{"compound": "B2 CoFe", "space_group": "Pm-3m", "system": "(110) in-plane biaxial strain of +1.2%", "method": "r2SCAN+rVV10", "electronic DOS in a window of about ±0.2 eV centered on the Fermi energy [states/eV per atom]": 0.328, "average electron speed at the Fermi level [10⁵ m/s]": 6.800, "electron spin polarization in an energy window around E_F [%]": -21.20, "largest atomic spin magnetic moment [μ_B]": 3.107, "E_strain [meV per atom]": 4.149, "average in-plane stress (σ_xx + σ_yy)/2 (tensile > 0) [GPa]": 4.883, "experiment": "unstrained CoFe (Pm-3m): ordered moment 2.9 μB (for Fe, ordered alloy, neutron diffraction and magnetometer)"}
{"compound": "D019 WIr3", "method": "vdW-DF3-opt2", "electronic DOS in a window of about ±0.2 eV centered on the Fermi energy [states/eV per atom]": 0.552}
{"compound": "scandium dioxide", "space_group": "P-1", "system": "+3% axial strain along [001] at fixed cross-section", "method": "DFT-r2SCAN", "electronic DOS in a window of about ±0.2 eV centered on the Fermi energy [states/eV per atom]": 0.319, "E_strain [meV per atom]": 6.429, "σ (uniaxial, tension positive) [GPa]": 5.974}
{"compound": "NbW2CN2", "space_group": "Cm", "method": "r2SCAN+D3(BJ)-ATM", "electronic DOS in a window of about ±0.2 eV centered on the Fermi energy [states/eV per atom]": 0.301, "Drude plasma energy ħω_p averaged over directions [eV]": 4.619, "orientation-averaged ρλ product [10⁻¹⁶ Ω m²]": 12.49}